Compound  System  Functional  Remark  E_(N−1) + E1 − EN (adsorbed clusters and isolated adatom) [eV]
Al(111)-supported Re4 cluster  most stable isomer identified, with any surface reaction  RPBE  the same calculation in r2SCAN+rVV10 missed its lab check; includes a reaction with the surface; rests on an intact structure that is metastable against reacting with the surface  6.27
supported Ta_6 cluster on a single layer of MoSe2  most stable cluster geometry obtained, surface reaction not included  rev-vdW-DF2  the same calculation in r2SCAN+rVV10 missed its lab check; a larger cell may hold a lower, longer shape; rests on an intact structure that is metastable against reacting with the surface  4.87